Computed values

Within DFT (PBEsol), In<sub>2</sub>MnZr<sub>2</sub>S<sub>6</sub> [C2/m, #12] is found to have a volume of 22.5 Å³/atom. Ag<sub>5</sub>Cu<sub>3</sub> [Amm2, #38] (-0.8% uniaxial deformation along [010]) was studied in PET-OMAD-S (machine-learned potential), where its volume equals 14.7 Å³/atom. Pb<sub>5</sub>Se<sub>5</sub>S [C2/m, #12] was studied in r2SCAN meta-GGA, where its volume equals 29.5 Å³/atom. TaCr<sub>2</sub>C [Cmmm, #65] was studied in DFT (PBEsol), where its volume equals 11.6 Å³/atom.